First-principles data

GAM predicts that Fe2CoNi4W (P4/mmm) (periodic 1/1 multilayer) has a mean atomic volume of 11.7 Å^3/atom. PBEsol predicts that Sr2MgZnN (P4/mmm) has a mean atomic volume of 23.3 Å^3/atom. WC gives ordered TiFeIrAl0.5Ga0.5 (P-4m2) (periodic 1/1 multilayer) (remark: doubtful: the gap is so narrow that the bands may be crossed or inverted) a theoretical band gap of 0.05 eV. MACE-MPA-0 (machine-learned potential) gives Co4Al3Si (P4/mmm) a Voigt–Reuss–Hill shear modulus of 108.1 GPa, a modulus of elasticity (Hill average) of 275.1 GPa, an elastic stiffness coefficient c11 of 307.4 GPa, an elastic stiffness coefficient c12 of 154.4 GPa, an elastic stiffness coefficient c13 of 150.8 GPa and an elastic stiffness coefficient c33 of 291.4 GPa. PBEsol+DMFT predicts that AlB2-type VB2 (P6/mmm) has a largest long-lived d-shell local moment in the paramagnetic state of 0.130 Bohr magnetons, a largest instantaneous d-shell moment m_inst of 1.762 Bohr magnetons and a quasiparticle mass enhancement factor m*/m_b of 1.187. LDA predicts that an atomically thin sheet of PbSnSe2 (bilayer, one layer rotated by 180°, Pb directly above Se) (remark: doubtful) has a workfunction of 5.47 eV. PBEsol gives LaPdAlGa (Amm2) (1 + 1 superlattice) a heat of formation of -0.76 eV/atom. PBEsol predicts that Ga4PN2Sb (I-4) has a mean atomic volume of 16.7 Å^3/atom. WC predicts that TaCoPtAl (Pmma) (remark: doubtful: the average over energy may be far from the value at the Fermi level itself, and can even change the other way) has a mean density of states in a window of roughly ±0.4 eV centred on E_F of 0.780 states/eV per atom. PBEsol gives TaTiNbMo3 (P2/c) (periodic 2/2 multilayer) a heat of formation of -0.09 eV/atom. HSE12 predicts that ordered In0.5Ga0.5As0.25P0.25Sb0.5 (P2) (periodic 1/1 multilayer) has a theoretical band gap of 0.61 eV. PBEsol gives Co2PtPdCuSi (Pmm2) (3 + 3 superlattice) a magnetic moment of 0.41 μ_B/atom. optPBE-vdW predicts that LaPt4 (I4/mmm) has a mean atomic volume of 19.8 Å^3/atom. PBEsol gives ordered CrHf0.5Zr0.5TaC3 (Pmn2_1) (periodic 2/2 multilayer) (remark: not the ground state) a crystal density of 10.38 g/cm3, a mean nearest-neighbor separation of 2.166 Å, a cell length a of 3.138 Å, a unit-cell edge length b of 8.922 Å, a cell length c of 9.228 Å and a mean separation ⟨d⟩ between zirconium and its 6 closest neighbors of 2.256 Å. r2SCAN gives ZnSiSbAs (Pc) (periodic 2/2 multilayer) (remark: doubtful) a m_e* of 0.11 m0. LDA gives ordered CdSi0.5Ge0.5N2 (I-4) (periodic 1/1 multilayer) a theoretical band gap of 1.47 eV.